First-principles data

compound & case & method & remark & length of the new Cl-Si bond in the product [Å] \\
\hline
amorphous SiO2 surface with an F coverage of 4.1 nm⁻² & ligand transfer F* + AlCl2(CH3) → Cl* + AlFCl(CH3), which hands Cl to a top Si atom (originally bonded to 3 O and 1 F), 1.45 nm² slab cell & r²SCAN+rVV10 & one patch of a glass that a learned potential made; the surface is metastable, as it has a lower form & 2.01 \\